Simulation summary

[ωB97M-V/C-PCM//B3LYP-D4] Ga-N bond oxidation in an aqueous medium with H2O2 as the oxidizing agent (GaN represented by a Ga(OH)2(H2O)-NH2 cluster), explicit solvation by 3 extra waters, 1 molar etchant, oxidation in more than one elementary step (remark: this method missed its lab check; the change with temperature is unreliable; probably too high, as this functional overestimates saddles with a long O-O bond; the metal has fewer neighbors than in many solids, so may react far more easily than its film; the metal may hold too few waters; ωB97M-V's barriers on metals are below measured ones): log10 of the Eyring rate per bond in s⁻¹ (80 °C, 1 mol/L of etchant) = -11.7
[DLPNO-CCSD(T)/CBS//B3LYP-D4 plus ωB97M-V/SMD solvation] the aqueous cleavage of the Ga-P bond of Ga(OH)2(H2O)-PH2 (a cluster model of GaP) by HF, 3 further explicit waters, etchant at 1 mol/L, a path on which the metal first binds the new group (remark: this method missed its lab check; the change with temperature is unreliable; the metal has fewer neighbors than in many solids, so may react far more easily than its film; the metal may hold too few waters; ωB97M-V's barriers on metals are below measured ones): log10 of the Eyring rate per bond in s⁻¹ (80 °C, 1 mol/L of etchant) = 1.2
[LC-ωPBE-D3(BJ)/SMD//B3LYP-D4] aqueous cleavage of the Hf-O bond of Hf(OH)3-OY(OH)2(H2O) (a cluster model of doped or mixed HfO2) by HF with H3O⁺, reactants plus 3 explicit H2O, preformed etchant complex conc. 1 M, incoming group attaches to the metal first (remark: this method missed its lab check; the change with temperature is unreliable; the metal has fewer neighbors than in many solids, so may react far more easily than its film; the metal may hold too few waters; ωB97M-V's barriers on metals are below measured ones; forms with a further bridge, which can be much lower, were left out): log10 of the Eyring rate per bond in s⁻¹ (80 °C, 1 mol/L of preassociated etchant) = 6.3
[ωB97M-V/C-PCM//B3LYP-D4] Ga-N bond oxidation in an aqueous medium with H2O2 as the oxidizing agent (GaN represented by a GaCl2(H2O)-NH2 cluster), explicit solvation by 3 extra waters, 1 molar etchant, oxidation in more than one elementary step (remark: this method missed its lab check; the change with temperature is unreliable; probably too high, as this functional overestimates saddles with a long O-O bond; the metal has fewer neighbors than in many solids, so may react far more easily than its film; the metal may hold too few waters; ωB97M-V's barriers on metals are below measured ones): log10 of the Eyring rate per bond in s⁻¹ (80 °C, 1 mol/L of etchant) = -12.6
[PBE0-D3(BJ)/SMD//B3LYP-D4] cleavage by aqueous OH⁻ of the P–O bond in the PSG cluster model PO(OH)2-OPO(OH)2, with 3 extra water molecules treated explicitly, 1 mol L⁻¹ etchant, via a dissociative pathway (remark: this method missed its lab check; the change with temperature is unreliable): log10 of the Eyring rate per bond in s⁻¹ (80 °C, 1 mol/L of etchant) = -4.2
[r2SCAN-D4/SMD//B3LYP-D4] wet-etch step in which aqueous HF2⁻ breaks the Si-O bond of the SiO2 cluster model SiF3-OSi(OH)2F, associative pathway, 3 additional explicit waters, etchant concentration 1 mol/L (remark: this method missed its lab check; the change with temperature is unreliable): log10 of the Eyring rate per bond in s⁻¹ (80 °C, 1 mol/L of etchant) = 9.4
[ωB97M-V/C-PCM//B3LYP-D4] aqueous cleavage of the In-N bond of [In(OH)3-NH2]⁻ (a cluster model of InN in an alkali) by H2O2 (keeping its O-O bond), explicit solvation by 3 further H2O, 1 mol dm⁻³ etchant, mechanism in which the metal first coordinates the new ligand (remark: this method missed its lab check; the change with temperature is unreliable; the metal has fewer neighbors than in many solids, so may react far more easily than its film; the metal may hold too few waters; ωB97M-V's barriers on metals are below measured ones): log10 of the Eyring rate per bond in s⁻¹ (80 °C, 1 mol/L of etchant) = 7.7
[DLPNO-CCSD(T)/CBS//B3LYP-D4 plus ωB97M-V/SMD solvation] the aqueous cleavage of the Si-O bond of Si(NH2)3-OSiH3 (a cluster model of silicon oxynitride) by water, 3 further explicit waters, in pure water, associative path (remark: this method missed its lab check; the change with temperature is unreliable; probably overstates the barrier, as another protonated group would leave first): log10 of the Eyring rate per bond in s⁻¹ (80 °C, in pure water) = -0.3, log10 of the Eyring rate per bond in s⁻¹ (160 °C, in pure water) = 0.7
[PBE0-D3(BJ)/SMD//B3LYP-D4] the aqueous cleavage of the Si-Br bond of SiH2(SiH3)-Br (a cluster model of silicon after a halogen's etch) by OH⁻, 3 further explicit waters, etchant at 1 mol/L, direct path with no adduct (remark: this method missed its lab check; the change with temperature is unreliable; rough, as its top isn't a saddle): log10 of the Eyring rate per bond in s⁻¹ (80 °C, 1 mol/L of etchant) = 6.7
[DLPNO-CCSD(T)/CBS//B3LYP-D4 plus ωB97M-V/SMD solvation] reaction of HCl with SiF3–OSiH3 (model compound for SiO2) that cleaves the Si–O linkage in aqueous solution, explicit solvation by 3 extra waters, 1 molar etchant in preassociated form, associative channel (remark: this method missed its lab check; the change with temperature is unreliable): log10 of the Eyring rate per bond in s⁻¹ (80 °C, 1 mol/L of preassociated etchant) = -1.1
[ωB97M-V/C-PCM//B3LYP-D4] breaking of the Si-N bond by OH⁻(aq) in SiN_x modeled as the cluster Si(OH)3-NH2, 1 further explicit water, etchant at 1 mol/L, associative path (remark: this method missed its lab check; the change with temperature is unreliable; with so few waters the separated reactants lie too high, so the etchant seems too reactive; ωB97M-V's Si-N barriers are far below those from measured etch rates): log10 of the Eyring rate per bond in s⁻¹ (80 °C, 1 mol/L of etchant) = 6.9
[LC-ωPBE-D3(BJ)/SMD//B3LYP-D4] attack of OH⁻ in water that cleaves the Ga–N bond of [Ga(OH)3–NH2]⁻ (an anionic cluster modeling GaN in an alkaline environment), explicit solvation by 3 extra waters, 1 molar etchant, hydrolytic mechanism (remark: this method missed its lab check; the change with temperature is unreliable; continuum solvation is poor at so high a charge; the metal has fewer neighbors than in many solids, so may react far more easily than its film; the metal may hold too few waters; ωB97M-V's barriers on metals are below measured ones): log10 of the Eyring rate per bond in s⁻¹ (80 °C, 1 mol/L of etchant) = 7.8
[PBE0-D3(BJ)/SMD//B3LYP-D4] NH3-assisted hydrolysis of the In–P bond in the InP cluster model In(OH)2(H2O)-PH2 in aqueous solution, explicit solvation by 3 extra waters, 1 molar etchant, hydrolytic mechanism (remark: this method missed its lab check; the change with temperature is unreliable; the metal has fewer neighbors than in many solids, so may react far more easily than its film; the metal may hold too few waters; ωB97M-V's barriers on metals are below measured ones): log10 of the Eyring rate per bond in s⁻¹ (80 °C, 1 mol/L of etchant) = -2.3
[ωB97M-V/C-PCM//B3LYP-D4] Si-Ge bond-breaking step in wet etching of SiGe (modeled by the SiHF2-GeH3 cluster) by liquid water, associative mechanism, in pure water, 3 extra water molecules treated explicitly (remark: this method missed its lab check; the change with temperature is unreliable; ωB97M-V's barriers for Ge and SiGe are far above those from measured etch rates): log10 of the Eyring rate per bond in s⁻¹ (80 °C, in pure water) = 1.1, log10 of the Eyring rate per bond in s⁻¹ (160 °C, in pure water) = 2.0
[LC-ωPBE-D3(BJ)/SMD//B3LYP-D4] hydrolysis of the Si–C bond in Si(OH)2F-CH2SiH3 (a cluster model of SiC or SiCO) by water in aqueous solution, associative mechanism, in pure water, 3 extra water molecules treated explicitly (remark: this method missed its lab check; the change with temperature is unreliable): log10 of the Eyring rate per bond in s⁻¹ (80 °C, in pure water) = -14.0, log10 of the Eyring rate per bond in s⁻¹ (160 °C, in pure water) = -10.7
[LC-ωPBE-D3(BJ)/SMD//B3LYP-D4] wet-etch step in which aqueous OH⁻ breaks the Si-O bond of SiH(OH)2-OSiH3 (a cluster representing HSQ), associative pathway, 3 additional explicit waters, etchant concentration 1 mol/L (remark: this method missed its lab check; the change with temperature is unreliable): log10 of the Eyring rate per bond in s⁻¹ (80 °C, 1 mol/L of etchant) = 4.5
[LC-ωPBE-D3(BJ)/SMD//B3LYP-D4] the aqueous cleavage of the Si-H bond of Si(GeH3)2F-H (a cluster model of SiGe) by HF2⁻, 3 further explicit waters, etchant at 1 mol/L, associative path (remark: this method missed its lab check; the change with temperature is unreliable; B3LYP-D4 and ωB97M-V disagree, so the saddle may be misplaced): log10 of the Eyring rate per bond in s⁻¹ (80 °C, 1 mol/L of etchant) = 0.1
[r2SCAN-D4/SMD//B3LYP-D4] Si–Si bond rupture in aqueous medium with NH3 as the etching species (silicon represented by the cluster SiH2(SiH3)–SiH3), direct mechanism with no adduct intermediate, 3 additional explicit waters, etchant concentration 1 mol/L (remark: this method missed its lab check; the change with temperature is unreliable): log10 of the Eyring rate per bond in s⁻¹ (80 °C, 1 mol/L of etchant) = -10.4
[ωB97M-V/C-PCM//B3LYP-D4] Ga-N bond-breaking step in wet etching of GaN (modeled by the Ga(OH)2(H2O)-NHGa(OH)2(H2O) cluster) by liquid water, hydrolysis pathway, in pure water, 3 extra water molecules treated explicitly (remark: this method missed its lab check; the change with temperature is unreliable; the metal has fewer neighbors than in many solids, so may react far more easily than its film; the metal may hold too few waters; ωB97M-V's barriers on metals are below measured ones; forms with a further bridge, which can be much lower, were left out): log10 of the Eyring rate per bond in s⁻¹ (80 °C, in pure water) = 5.4, log10 of the Eyring rate per bond in s⁻¹ (160 °C, in pure water) = 5.1
[ωB97M-V/C-PCM//B3LYP-D4] aqueous cleavage of the Al-O bond of [Al(OH)3-OSi(OH)3]⁻ (a cluster model of a silicate of Al) by acid hydrolysis with H3O⁺, explicit solvation by 3 extra waters, 1 molar etchant, hydrolytic mechanism (remark: this method missed its lab check; the change with temperature is unreliable; the metal has fewer neighbors than in many solids, so may react far more easily than its film; the metal may hold too few waters; ωB97M-V's barriers on metals are below measured ones; forms with a further bridge, which can be much lower, were left out): log10 of the Eyring rate per bond in s⁻¹ (80 °C, 1 mol/L of etchant) = 6.3, log10 of the Eyring rate per bond in s⁻¹ (160 °C, 1 mol/L of etchant) = 7.5
[ωB97M-V/C-PCM//B3LYP-D4] water-induced Si–Si backbond rupture in an aqueous medium at a Si(100) site modeled as Si(OH)2-Si on an edge of a Si10 cage with H termination, in neat water with 3 additional explicit waters, direct route without adduct formation (remark: this method missed its lab check; the change with temperature is unreliable): log10 of the Eyring rate per bond in s⁻¹ (80 °C, in pure water) = 0.3, log10 of the Eyring rate per bond in s⁻¹ (160 °C, in pure water) = 1.0
[r2SCAN-D4/SMD//B3LYP-D4] aqueous cleavage of the B-O bond of [B(OH)3-OSiH3]⁻ (a cluster model of borosilicate glass) by HF with H3O⁺, 3 further explicit waters, etchant at 1 mol/L, its parts already together, dissociative path (remark: this method missed its lab check; the change with temperature is unreliable): log10 of the Eyring rate per bond in s⁻¹ (80 °C, 1 mol/L of preassociated etchant) = 8.5
[LC-ωPBE-D3(BJ)/SMD//B3LYP-D4] the aqueous cleavage of the Si-C bond of SiF3-CH2SiH3 (a cluster model of SiC or SiCO) by HF, 3 further explicit waters, etchant at 1 mol/L, associative path (remark: this method missed its lab check; the change with temperature is unreliable): log10 of the Eyring rate per bond in s⁻¹ (80 °C, 1 mol/L of etchant) = -9.5
[DLPNO-CCSD(T)/CBS//B3LYP-D4 plus ωB97M-V/SMD solvation] rupture of the Si–O linkage of Si(OH)3-OSiH3 (a molecular model of SiO2) on attack by HF together with HCl in water, explicit solvation by 3 extra waters, 1 molar etchant in preassociated form, associative channel (remark: this method missed its lab check; the change with temperature is unreliable): log10 of the Eyring rate per bond in s⁻¹ (80 °C, 1 mol/L of preassociated etchant) = 2.0